DFT results

With r²SCAN, we obtain for an additional Ar atom in a-Ti35Al15N50 (in one cell, at the highest saddle of the easiest endless path, with nearby atoms Ti 2.32, N 2.44, Al 2.51, N 2.52, N 2.57, Ti 2.59, Al 2.61 Å away, without zero-point energy) (remark: not checked against measurements; a cell of the glass isn't fully settled; the settled glass's own saddles weren't calculated, which makes the barrier unsure; an unconverged hop may be higher; for H in metallic glasses such barriers are mostly above the measured ones; a learned potential made the glass) an activation energy for argon permeation per atom, relative to the gas of 7.03 eV. Calculations on W/ML-WS2 (single adatom) at 1.5% biaxial tension with HSE06//r2SCAN+rVV10 (remark: the same calculation in r2SCAN+rVV10 missed its lab check on barriers; the adatom is metastable, as it's lower once it enters or rearranges the surface) yield a minimum activation energy for surface diffusion by hopping of 0.291 eV. Calculations on the reaction of H3O⁺(aq) with the SiO2 model cluster Si(OH)F2-OSiH3 that hydrolyzes the Si–O bond (extra explicit waters: 6, etchant: 1 M, mechanism: associative) with ωB97M-V/SMD//B3LYP-D4 (remark: this method missed its lab check; probably too high, as the hydronium must stay beside the bond) yield an activation free energy at 25 °C (largest rise from the reactants or any earlier minimum) of 59.9 kJ/mol, a log10 of the per-bond transition state theory rate in s⁻¹ at 25 °C in 1 M etchant of 2.3 and a log10 of the bimolecular Eyring rate constant per bond (L mol⁻¹ s⁻¹, 25 °C, dilute limit) of 2.3. With r2SCAN+rVV10, we obtain for polar orthorhombic (Pca21) HfO2 with N on 3.12% of the anion sites and compensating vacancies on 1.56% of the O sites ((001) film at -2% biaxial strain, Hf32O61N2 cell) an average Z*_Born(Hf) of 5.17 e, an average Z*_Born(O) of -2.61 e and an average Z*_Born(N) of -3.07 e.